| Crystal | Space group | Case | measured | Theory | Remark | Result |
|---|---|---|---|---|---|---|
| GeSb₂Te₄ | #160 | - | GeSb2Te4 (phase not stated): formation enthalpy -92 kJ/mol | LDA | doubtful: it includes the strain energy of another functional's geometry | formation enthalpy -0.1 eV atom⁻¹ |
| HfSnO₄ | #11 | - | - | PBEsol | doubtful: it relaxed to a cell whose proportions differ from the given one's by over 8% | volume per atom 11 Å³/atom |
| ordered In₀.₇₅Ga₀.₂₅Te₀.₈₇₅S₀.₁₂₅ | #38 | - | - | PBE | - | volume per atom 31 Å³/atom |
| HfSSe | - | sheet | - | HSE06 | doubtful | conduction band minimum below the vacuum level 4.8 eV |
| CoNiGeSi | #31 | (010) facet, 15.8 Å film | - | PBEsol | - | γ_surf 2.4 J/m² |
| kieserite-type MgH2SeO5 | C2/c | neutral Mg-on-Se antisite, 36-atom cell | - | vdW-DF-C09 | - | theoretical largest gap near EF 2.131 eV; theoretical energy of the lowest unoccupied state relative to the highest occupied state 0.244 eV |
| ordered GaTe₀.₇₅S₀.₂₅ | #156 | P replacing S (P_{S}), 1 in 4 | - | PBE+D3(BJ) | - | unit-cell edge length a 3.973 Å; c-axis lattice parameter 16.15 Å; ⟨d⟩ from the doped site to its 3 NNs 2.415 Å; ΔV_atom/V_atom -1.443 % |
| GaAlO3 | R32 | neutral Ga vacancy, 40-atom cell | - | r²SCAN+D4 | - | total spin magnetic moment of the cell 3 μB; maximum site-projected spin moment 0.538 μB |